Formula & Space group & Case & Theory & Remark & Result & lab value \\
\hline
delta3-molybdenum mononitride & - & C-on-N substitution (site 2 of 2), substitution level 1/16 & GGA-PBE & - & unit cell dimension a 5.749 Å; c 5.659 Å; mean dopant-site bond length (CN = 6) 2.165 Å; relative change in volume per atom 0.180 % & - \\
(111)-oriented antifluorite lithium oxide surface & - & film thickness 7.9 Å & r2SCAN meta-GGA & - & surface energy 0.66 J/m² & - \\
(100)-oriented orthorhombic LiCuS2 surface & Pnnm, No. 58 & film thickness 11.7 Å & HSEsol & - & calculated Eg 1.11 eV & - \\
monoclinic arsenic selenide & C2/m, No. 12 & two-dimensional structure, number of layers: 1 & PBEsol+D3 & - & ionization energy 4.99 eV & - \\
Co3NiSi4 & R3 & neutral Ni vacancy, 32-atom cell, from the pure elements & RPBE & doubtful: it includes the strain energy of another functional's geometry & formation energy 1.02 eV & - \\
triclinic K5Te3 & P-1, No. 2 & Bi-on-Te substitution (10-fold site), substitution level 1/12 & r2SCAN meta-GGA & doubtful: it includes the strain energy of another functional's geometry & substitution energy 2.27 eV & - \\
(010)-oriented monoclinic BaSbCl surface & Cc, No. 9 & film thickness 5.3 Å & GGA-PBE & doubtful: the cells may differ in a second way, such as a distortion that only some of them made, so their differences needn't come from the stated change & surface energy -0.19 J/m² & - \\
(100)-oriented monoclinic GeSiO4 surface & P2_1, No. 4 & film thickness 13.2 Å & optB86b-vdW & - & ionization energy 7.08 eV & - \\
trigonal Cd3SeTe2 & P3m1, No. 156 & I-on-Se substitution (site 1 of 2), substitution level 1/6 & GGA-PBE & - & calculated largest spacing between adjacent energy levels near the Fermi level 0.253 eV; calculated HOMO-LUMO gap 0.000 eV & - \\
(001)-oriented FeB-type hafnium monosilicide surface & Pnma, No. 62 & film thickness 5.2 Å & GGA-PBEsol & doubtful: it includes the strain energy of another functional's geometry & surface energy 2.60 J/m² & - \\
InAl3C3 & P-6m2 & - & DFT-LDA & - & electronic density of states near the Fermi level (within about 0.4 eV) 0.257 states/eV per atom & - \\
rhombohedral CuZn & R-3m, No. 166 & Al-on-Zn substitution, substitution level 1/16 & GGA-PBEsol & - & electronic density of states near the Fermi level (within about 0.4 eV) 0.267 states/eV per atom & - \\
tetragonal LaB5C & P4mm, No. 99 & - & GGA-PBE & - & wavenumber of the lowest-lying optical phonon at the Brillouin zone centre (negative if imaginary) 179.0 1/cm & - \\
HfSSe & - & neutral Se-site vacancy in a sheet, supercell of 36 atoms & HSE06 hybrid DFT & - & electron affinity 4.71 eV & - \\
GeSi3 & P3m1 & neutral H interstitial, 48-atom cell, Si-rich & GGA-PBEsol & - & formation energy 1.42 eV & - \\
Bi2Sb2SeS2Te3 & - & two-dimensional structure & HSE06 hybrid DFT & - & electron affinity 4.67 eV & - \\
(100)-oriented orthorhombic K3AuGe4 surface & Pmmn, No. 59 & film thickness 16.4 Å & HSE06@PBE & - & electron affinity 2.70 eV & - \\
ReTe2 & Pa-3 & (110) surface, 4.6 Å film & GGA-PBEsol & - & electronic density of states near the Fermi level (within about 0.2 eV) 0.808 states/eV per atom & - \\
monoclinic SnPtS2Se2 & P2/m, No. 10 & - & DFT-LDA & doubtful: the gap is so narrow that the bands may be inverted & average electron effective mass 0.27 m_e & - \\
orthorhombic MgCuAg & Imma, No. 74 & - & WC & - & V/N 16.4 Å³/atom & - \\
rock-salt hafnium nitride & - & Sn-on-Hf substitution, 25% Sn doping & GGA-PBEsol & doubtful & electronic density of states near the Fermi level (within about 0.4 eV) 0.346 states/eV per atom & - \\
triclinic WTi5C6 & P-1, No. 2 & B-on-C substitution (next to 4 Ti and 2 W), substitution level 1/18 & GGA-PBE & doubtful: it includes the strain energy of another functional's geometry & substitution energy 0.44 eV & - \\
AuAg3 & - & (0001)-oriented film, with a thickness of about 9 Å & GGA-PBEsol & - & unit cell dimension a 5.728 Å; average nearest-neighbor distance 2.857 Å; vertical distance between the top and bottom atoms 7.021 Å & - \\
(11-20)-oriented trigonal In3P2As surface & P3m1, No. 156 & film thickness 4.2 Å & PBE+D3 & - & electron affinity 3.56 eV & - \\
iridarsenite (iridium diarsenide) & - & (010) surface, film thickness 6.1 Å & GGA-PBEsol & - & electron affinity 4.59 eV & - \\
BiSbI6 & R3 & - & PBE+D3(BJ) & - & low-frequency dielectric constant 14.7 & - \\
InAlN2 & R-3m & (11-20) surface, 7.7 Å film & r2SCAN+D4 & - & surface energy 2.37 J/m² & - \\
zinc-blende GaAs & F-43m & (110) surface, 12.2 Å film & WC+SOC & - & electron affinity 4.09 eV & electron affinity 4.07 eV (single crystal, (110) face, photoelectric threshold minus gap) \\
orthorhombic SrPbHfRuO6 & Pmmm, No. 47 & - & DFT-LDA & doubtful: it includes the strain energy of another functional's geometry & Sr2HfRuO6–Pb2HfRuO6 mixing energy (P4/mmm endmembers as reference) -2.468 meV/atom & - \\
cubic SrIr2 & Fd-3m, No. 227 & Cu-on-Ir substitution, substitution level 1/16 & GGA-PBE & - & substitution energy -0.09 eV & - \\
(010)-oriented monoclinic copper(II) fluoride surface & P2_1/c, No. 14 & film thickness 11.6 Å & GGA-PBEsol & - & workfunction 7.27 eV & - \\
Zr2CN & Pmmm & neutral C vacancy, under +3% of biaxial strain in the (100) plane ({110} on the underlying cubic axes), 32-atom cell & GGA-PBE & - & electronic density of states near the Fermi level (within about 0.4 eV) 0.276 states/eV per atom & - \\